Crystal & Space group & System & Functional & Remark & Result \\
\hline
lead zirconium oxide & P4mm & - & r2SCAN & doubtful: it includes the strain energy of another functional's geometry & enthalpy of formation -2.8 eV atom⁻¹ \\
W$_7$Nb & C2/m & - & PET-OMat-S (machine-learned potential) & - & enthalpy of formation 0.0 eV atom⁻¹ \\
Al$_6$NP$_3$Sb$_2$ & P3m1 & at 6 GPa & SCAN & - & DOS within ~0.4 eV of E$_F$ 0.099 states/eV per atom \\
Na2PdI6 & #139 & - & HSE03 & - & calculated E$_g$ 0.6 eV \\